According to SevenNet-0 (machine-learned potential), PdSrAs (space group Cmcm) has a V/N of 24.1 Å3/atom.

According to hybrid DFT (HSE06), Sc3MgN (space group P1) has a density of states N(E) averaged over approximately E_F ± 0.4 eV of 0.620 states/eV per atom.

According to hybrid DFT (HSE06), a neutral Cu antisite on the Pd site (site 1 of 3) in CuPd3O6 (space group R3) (40 atoms per supercell) has a density of states N(E) averaged over approximately E_F ± 0.4 eV of 0.339 states/eV per atom.

At the DFT (r2SCAN) level, a RuTa(010) slab (space group Cmmm) (thickness t = 10.1 Å) shows a surface energy γ of 3.00 J/m2.

At the PBEsol+DMFT level, a neutral Ru antisite on the La site in Ru2LaSrGe2 (space group P4mm) (24 atoms per supercell) shows a largest long-lived d-shell local moment in the paramagnetic state of 0.780 μB and a maximum instantaneous local moment of a d shell of 1.732 μB.

According to HLE16, a Be atom occupying a Se lattice site (site 1 of 2) in rhombohedral indium monoselenide (1 out of 14) has a calculated energy separation between the highest filled and lowest empty states of 0.699 eV.

At the DFT (LDA) level, the (11-20) surface of CdAl4As4Se (space group R3m) (6.1 Å film) shows a valence band maximum below the vacuum level of 5.55 eV.

At the hybrid DFT (HSE06) level, GaFe5 (space group C2/m) shows a calculated band gap of 0.00 eV.

According to DFT (r2SCAN), TaVCrCo (space group I4/mmm) (remark: doubtful) has a formation energy from the elements of -0.06 eV per atom.

At the DFT (r2SCAN) level, a Bi3In2Ca2(110) slab (space group C2/m) (thickness t = 8.7 Å) shows a surface energy γ of 0.47 J/m2.

At the HLE16 level, CdHg3ZnTe5 (space group Imm2) shows a m_e* of 0.05 m0.

According to DFT (r2SCAN), a S atom occupying an I lattice site in Sr2RbO6I (space group R-3) (1 out of 4) has a cell spin magnetic moment of 1 μB and a maximum site-projected spin moment of 0.154 μB.